First-principles data

Compound & Symmetry & Case & Method & Remark & Result \\
\hline
orthorhombic VCeO$_{3}$ & - & - & r2SCAN+U & the magnetic order is undecided & net moment 0.20 μB per atom \\
SnCdAgLiSe$_{4}$ & #82 & - & DFT (r2SCAN) & - & shear modulus 13 GPa; Young's modulus 36 GPa \\
BaSrCu12O8 & P3121 & - & r2SCAN+U & - & shear modulus 10 GPa; Young's modulus 28 GPa \\
Co6NiCuB4 & Pm & - & DFT (r2SCAN) & - & net moment 0.00 μB per atom \\
PdPtS2 & Pmna & - & DFT (r2SCAN) & - & density 8.09 g/cm³; energy above competing phases 2 meV/atom; cohesive energy 4.43 eV/atom \\
ZnAlSbTe & R3m & - & DFT (r2SCAN) & - & volume 29.1 Å³ per atom \\
TcBaO$_{3}$ & #221 & - & DFT (r2SCAN) & - & density 7.17 g/cm³; cohesive energy 5.76 eV/atom \\
3R-MoS2 & R3m & gap: G0W0, wavelength: 365, period: 100, width: 30, height: 150 & r2SCAN with the gap of G0W0 from r2SCAN, with independent particles & - & film's refractive index n at 365 nm 3.84; film's extinction coefficient k at 365 nm 2.31 \\